When K2ZnGeCl6 in R3, rhombohedral (+3% biaxial strain in the (10-10) plane, other dimensions held) is calculated with B3LYP (remark: without LO-TO splitting), the top zone-centre optical mode is 330 cm⁻¹.
We ran DFT-HSE06 on CsNa2RhCl6 in R-3, rhombohedral (at 2 GPa) and found that its computed direct band gap is 3.775 eV.
We ran DFT-r2SCAN on Mg2CdZnSe4 in Amm2, orthorhombic and found that its a is 4.186 Å, its lattice parameter b is 8.405 Å, its unit-cell edge length c is 11.82 Å, its theoretical density is 4.330 g/cm3, its mean NN distance is 2.524 Å and its average distance between Se and its 4 nearest neighbours is 2.567 Å.
We ran mBEEF on Ti3Cu2 in I4/mmm and found that its DOS near E_F (about ±0.2 eV) is 1.011 states/eV per atom.
We ran DFT-PBEsol on Al5N2P2As in Imm2, orthorhombic and found that its formation energy from the elements is -0.68 eV per atom.
We ran DFT-r2SCAN on Al3P2As in P3m1, trigonal (+2.25% biaxial strain in the (0001) plane, other dimensions held) and found that its mean NN distance is 2.407 Å, its distance from aluminum to the closest atom in its first coordination shell is 2.387 Å and its largest Al–ligand distance in the first coordination shell is 2.473 Å.
When LaMoN2 in P4/mmm, tetragonal is calculated with DFT-PBEsol (remark: without LO-TO splitting), the top zone-centre optical mode is 575 cm⁻¹.
When Zr4PdLi in P4/mmm, tetragonal is calculated with optB88-vdW, the volume is 20.5 A^3/atom.
When ZnIr2Sn2 in C2/m, monoclinic is calculated with optPBE-vdW, the computed band-gap energy is 0.00 eV.
We ran GFN1-xTB (tight binding) on Al3BP3As in Pmm2, orthorhombic (-0.75% biaxial strain in the (001) plane) and found that its E(ε) − E(0) is 0.795 meV/atom and its average in-plane normal stress (+ tensile, − compressive) is -0.914 GPa.
When Ta2PtPd in Cmmm (+1% biaxial strain in the (001) plane) is calculated with PET-OMat-S (machine-learned potential), the lowest Γ-point phonon frequency excluding acoustic modes (imaginary reported as negative) is 61.84 cm⁻¹.
When ordered Mg0.25Zn0.75Se in P-43m, cubic is calculated with DFT-HSE06, the computed band-gap energy is 2.60 eV.
We ran DFT-HSE06 on Ca2SrCl6 in P-62m and found that its computed band-gap energy is 6.13 eV.
When dihafnium nitride in I4_1/amd, tetragonal (on the lattice of Ti2N) is calculated with DFT-HSE06, the computed band-gap energy is 0.00 eV.
When TaMo5 in P-3m1, trigonal is calculated with TPSS, the DOS near E_F (about ±0.2 eV) is 0.533 states/eV per atom.
When Pd2P4SO11 in P2 is calculated with MACE-MPA-0 (machine-learned potential), the Debye temperature from elastic wave velocities is 350.4 K.